Simulation summary

We ran r2SCAN on Ba2SeH2 [P-3m1] and found that its electron band mass is 0.66 m0.
We ran PBEsol on BaCaSnO4 [Cmcm, no. 63] and found that its electron band mass is 0.37 m0.
When CaAlAsO [P63mc, no. 186] is calculated with SOGGA11, the electron band mass is 0.30 m0.
When BeCd3S2Se2 [R3m, no. 160] is calculated with PBEsol, the electron band mass is 0.12 m0.
When Al3InS4Se2 [Cm, no. 8] is calculated with PBEsol, the electron band mass is 0.30 m0.
When Na3Li2I5 [Imm2, no. 44] is calculated with PBEsol+D3(BJ), the electron band mass is 0.28 m0.
When Ti3SeO5 [P31m, no. 157] is calculated with r2SCAN+D3(BJ) (remark: doubtful), the electron band mass is 2.18 m0.
When YSbV2O8 [P2, no. 3] is calculated with AK13 (remark: doubtful), the electron band mass is 5.22 m0.
We ran PBEsol on Sr2CaTe3 [P-3m1, no. 164] and found that its electron band mass is 0.33 m0.
We ran TM on BaMg3O4 [Cmmm, no. 65] and found that its electron band mass is 0.29 m0.
We ran r2SCAN-L on NaGeP [P3m1, no. 156] and found that its electron band mass is 0.28 m0.
We ran BLYP on Pb2GeTe2F2 [P-4m2, no. 115] and found that its electron band mass is 0.36 m0.
We ran PBEsol on B5N3PAs [Imm2, no. 44] (remark: doubtful: the gap is so narrow that the bands may be inverted) and found that its electron band mass is 0.26 m0.
When NaLiSc2Te4 [I-4, no. 82] is calculated with LDA, the electron band mass is 1.63 m0.
We ran r2SCAN on Cs2SI2Cl2Br2 [Fmmm, no. 69] (remark: doubtful) and found that its electron band mass is 0.23 m0.
When NaIn2GaCl4 [P2/m] is calculated with OFR2, the electron band mass is 0.31 m0.
When Sr4ZnCdP2As2 [Pm, no. 6] is calculated with r2SCAN, the electron band mass is 0.15 m0.
We ran r2SCAN on Sc2InAlN4 [P4mm] and found that its electron band mass is 0.31 m0.
We ran r2SCAN on In2AlGaP2Sb2 [Cm] and found that its electron band mass is 0.07 m0.
When TiVSn2O8 [Immm, no. 71] is calculated with r2SCAN (remark: doubtful), the electron band mass is 4.31 m0.
We ran r2SCAN on NaInS2 [P3m1] and found that its electron band mass is 0.22 m0.
When magnesite (MgCO3) is calculated with WC, the electron band mass is 1.20 m0.
When Sr2HfPtO6 [C2/m, no. 12] is calculated with r2SCAN (remark: doubtful), the electron band mass is 0.49 m0.
When Rb2KTeH [P4/mmm] is calculated with mTASK, the electron band mass is 0.48 m0.